Simulation summary

Within r2SCAN+rVV10, Ca2HgPb2SnAs2Se2 (No. 166) is found to have a magnetic moment of 0.00 μB per atom.
Within r2SCAN+rVV10, BiGaO3 (P4mm) is found to have a magnetic moment of 0.00 μB per atom.
Within vdW-DF-cx, Rb2PtI6 (No. 225) is found to have a magnetic moment of 0.00 μB per atom.
Within r2SCAN+rVV10, CuPd2WTe4 (No. 111) is found to have a magnetic moment of 0.00 μB per atom.
BaCu2O4 (Pnma) was studied in r2SCAN meta-GGA, where its magnetic moment equals 0.00 μB per atom.
Within r2SCAN+rVV10, AcSi2 (No. 191) is found to have a magnetic moment of 0.00 μB per atom.
AgZnAl (P-3m1) was studied in r2SCAN meta-GGA, where its magnetic moment equals 0.00 μB per atom.
SrCaNi (No. 11) was studied in r2SCAN+rVV10, where its magnetic moment equals 0.00 μB per atom.
Ni2VRe2AsO14 (P-31c) was studied in r2SCAN+U+rVV10, where its magnetic moment equals 0.00 μB per atom.
Within r2SCAN meta-GGA, Ho3Pd2Ge3 (No. 63) (remark: 4f moments left out) is found to have a magnetic moment of 0.00 μB per atom.
Within r2SCAN meta-GGA, RbBa3V2ReO12 (P-3m1) is found to have a magnetic moment of 0.00 μB per atom.
Within r2SCAN meta-GGA, Co18Ge17B (No. 44) is found to have a magnetic moment of 0.00 μB per atom.